Computed values

ClInO3Te (#14), free holes; r2SCAN with spin–orbit coupling; thermoelectric power at room temperature and a carrier density of 1e+18 cm⁻³ 696 μV/K; thermoelectric power at room temperature and a carrier density of 1e+19 cm⁻³ 498 μV/K; thermoelectric power at room temperature and a carrier density of 1e+20 cm⁻³ 301 μV/K; thermoelectric power at room temperature and a carrier density of 1e+21 cm⁻³ 111 μV/K
laurionite-type HIOSr, free holes; r2SCAN with spin–orbit coupling; thermoelectric power at room temperature and a carrier density of 1e+18 cm⁻³ 652 μV/K; thermoelectric power at room temperature and a carrier density of 1e+19 cm⁻³ 456 μV/K; thermoelectric power at room temperature and a carrier density of 1e+20 cm⁻³ 268 μV/K; thermoelectric power at room temperature and a carrier density of 1e+21 cm⁻³ 90 μV/K
InSbO4 (P21/c), holes; HSE06 with spin–orbit coupling; thermoelectric power at room temperature and a carrier density of 1e+18 cm⁻³ 574 μV/K; thermoelectric power at room temperature and a carrier density of 1e+19 cm⁻³ 376 μV/K; thermoelectric power at room temperature and a carrier density of 1e+20 cm⁻³ 191 μV/K; thermoelectric power at room temperature and a carrier density of 1e+21 cm⁻³ 68 μV/K
Ag3VO4 (C2/c), holes; HSE06 with spin–orbit coupling; thermoelectric power at room temperature and a carrier density of 1e+18 cm⁻³ 604 μV/K; thermoelectric power at room temperature and a carrier density of 1e+19 cm⁻³ 407 μV/K; thermoelectric power at room temperature and a carrier density of 1e+20 cm⁻³ 218 μV/K; thermoelectric power at room temperature and a carrier density of 1e+21 cm⁻³ 76 μV/K